DFT results

[PET-OMat-S (machine-learned potential)] Mg2GeSiN4 (space group I-4): C44 = 143.7 GPa, VRH Poisson's ratio = 0.262, longitudinal wave velocity of the polycrystalline aggregate = 8.546 km s⁻¹, shear sound speed (polycrystalline) = 4.852 km s⁻¹, Debye temperature from elastic constants = 713.0 K
[PET-MAD-S 1.6 (machine-learned potential)] HfNbP (space group P-62m): C44 = 105.0 GPa, VRH Poisson's ratio = 0.268, longitudinal wave velocity of the polycrystalline aggregate = 5.388 km s⁻¹, shear sound speed (polycrystalline) = 3.035 km s⁻¹, Debye temperature from elastic constants = 393.2 K
[SOGGA11] Ga2AlNAs2 (space group I-4m2): C44 = 45.15 GPa, VRH Poisson's ratio = 0.317, HV (empirical estimate) = 6.068 GPa, longitudinal wave velocity of the polycrystalline aggregate = 5.492 km s⁻¹, shear sound speed (polycrystalline) = 2.841 km s⁻¹, Debye temperature from elastic constants = 358.9 K
[PET-OMAD-S (machine-learned potential)] TiNbCu2 (space group P4/mmm): C44 = 95.04 GPa, VRH Poisson's ratio = 0.347, longitudinal wave velocity of the polycrystalline aggregate = 5.202 km s⁻¹, shear sound speed (polycrystalline) = 2.519 km s⁻¹, Debye temperature from elastic constants = 349.5 K
[MACE-MPA-0 (machine-learned potential)] K3ScNb2O8 (space group P-3m1): C44 = 13.25 GPa, VRH Poisson's ratio = 0.251, longitudinal wave velocity of the polycrystalline aggregate = 4.673 km s⁻¹, shear sound speed (polycrystalline) = 2.694 km s⁻¹, Debye temperature from elastic constants = 344.4 K
[Stillinger-Weber (force field)] Cd7Se5Te2 (space group R3m): C44 = 24.87 GPa, VRH Poisson's ratio = 0.272, longitudinal wave velocity of the polycrystalline aggregate = 3.813 km s⁻¹, shear sound speed (polycrystalline) = 2.134 km s⁻¹, Debye temperature from elastic constants = 229.1 K
[PET-OMat-S (machine-learned potential)] IrNi4 (space group I4/m): C44 = 136.8 GPa, VRH Poisson's ratio = 0.306, longitudinal wave velocity of the polycrystalline aggregate = 5.362 km s⁻¹, shear sound speed (polycrystalline) = 2.832 km s⁻¹, Debye temperature from elastic constants = 416.6 K
[hybrid DFT (HSE06)] HfRuCoZn (space group F-43m): C44 = 80.34 GPa, VRH Poisson's ratio = 0.325, longitudinal wave velocity of the polycrystalline aggregate = 4.928 km s⁻¹, shear sound speed (polycrystalline) = 2.511 km s⁻¹, Debye temperature from elastic constants = 344.9 K
[DFT (PBEsol)] MgZrIrCo (space group F-43m): C44 = 90.81 GPa, VRH Poisson's ratio = 0.307, longitudinal wave velocity of the polycrystalline aggregate = 5.178 km s⁻¹, shear sound speed (polycrystalline) = 2.732 km s⁻¹, Debye temperature from elastic constants = 367.0 K
[MACE-MPA-0 (machine-learned potential)] PbGaAlSe4 (space group P4/nbm): C44 = 17.01 GPa, VRH Poisson's ratio = 0.296, longitudinal wave velocity of the polycrystalline aggregate = 3.259 km s⁻¹, shear sound speed (polycrystalline) = 1.755 km s⁻¹, Debye temperature from elastic constants = 193.3 K
[PET-OMAD-S (machine-learned potential)] Rb2TaSCl5 (space group I4mm): C44 = 6.96 GPa, VRH Poisson's ratio = 0.292, longitudinal wave velocity of the polycrystalline aggregate = 2.372 km s⁻¹, shear sound speed (polycrystalline) = 1.286 km s⁻¹, Debye temperature from elastic constants = 141.1 K
[MACE-MPA-0 (machine-learned potential)] Lu2In2GaN5 (space group R-3m): C44 = 78.14 GPa, VRH Poisson's ratio = 0.280, longitudinal wave velocity of the polycrystalline aggregate = 5.367 km s⁻¹, shear sound speed (polycrystalline) = 2.967 km s⁻¹, Debye temperature from elastic constants = 426.1 K
[SevenNet-0 (machine-learned potential)] Al4BAs5 (space group R3m): C44 = 29.44 GPa, VRH Poisson's ratio = 0.298, HV (empirical estimate) = 4.859 GPa, longitudinal wave velocity of the polycrystalline aggregate = 5.418 km s⁻¹, shear sound speed (polycrystalline) = 2.906 km s⁻¹, Debye temperature from elastic constants = 347.4 K
[PET-OMAD-S (machine-learned potential)] YInAl2N4 (space group I-4): C44 = 86.92 GPa, VRH Poisson's ratio = 0.335, longitudinal wave velocity of the polycrystalline aggregate = 6.802 km s⁻¹, shear sound speed (polycrystalline) = 3.390 km s⁻¹, Debye temperature from elastic constants = 479.3 K
[PET-MAD-S 1.6 (machine-learned potential)] HgP2 (space group I4122): C44 = 13.64 GPa, VRH Poisson's ratio = 0.316
[MACE-MPA-0 (machine-learned potential)] Mg2HgZnS4 (space group I-42m): C44 = 30.56 GPa, VRH Poisson's ratio = 0.338, longitudinal wave velocity of the polycrystalline aggregate = 4.661 km s⁻¹, shear sound speed (polycrystalline) = 2.306 km s⁻¹, Debye temperature from elastic constants = 269.9 K
[PET-OMat-S (machine-learned potential)] ZnIn2SnP4 (space group I-42m): C44 = 45.71 GPa, VRH Poisson's ratio = 0.262, longitudinal wave velocity of the polycrystalline aggregate = 4.865 km s⁻¹, shear sound speed (polycrystalline) = 2.761 km s⁻¹, Debye temperature from elastic constants = 313.3 K
[PET-OMAD-S (machine-learned potential)] chalcopyrite MgSiAs2: C44 = 37.88 GPa, VRH Poisson's ratio = 0.323, longitudinal wave velocity of the polycrystalline aggregate = 5.059 km s⁻¹, shear sound speed (polycrystalline) = 2.587 km s⁻¹, Debye temperature from elastic constants = 301.8 K
[PET-OMat-S (machine-learned potential)] BaRhCoP2 (space group I-4m2): C44 = 37.87 GPa, VRH Poisson's ratio = 0.310, longitudinal wave velocity of the polycrystalline aggregate = 4.288 km s⁻¹, shear sound speed (polycrystalline) = 2.249 km s⁻¹, Debye temperature from elastic constants = 279.8 K
[PET-OMat-S (machine-learned potential)] HfTaSi (space group P4/nmm): C44 = 81.26 GPa, VRH Poisson's ratio = 0.328
[PET-OMAD-S (machine-learned potential)] ScTi2Al4 (space group I4/mmm): C44 = 60.05 GPa, VRH Poisson's ratio = 0.242, longitudinal wave velocity of the polycrystalline aggregate = 6.920 km s⁻¹, shear sound speed (polycrystalline) = 4.038 km s⁻¹, Debye temperature from elastic constants = 517.1 K
[SevenNet-0 (machine-learned potential)] BaVNiAs2 (space group I-4m2): C44 = 20.43 GPa, VRH Poisson's ratio = 0.353, longitudinal wave velocity of the polycrystalline aggregate = 3.462 km s⁻¹, shear sound speed (polycrystalline) = 1.649 km s⁻¹, Debye temperature from elastic constants = 199.1 K
[PET-OMat-S (machine-learned potential)] Y3Au2In (space group P4/mmm): C44 = 34.91 GPa, VRH Poisson's ratio = 0.310, longitudinal wave velocity of the polycrystalline aggregate = 3.576 km s⁻¹, shear sound speed (polycrystalline) = 1.875 km s⁻¹, Debye temperature from elastic constants = 214.9 K
[DFT (PBEsol)] RbLi2TeF (space group P4/mmm): C44 = 5.81 GPa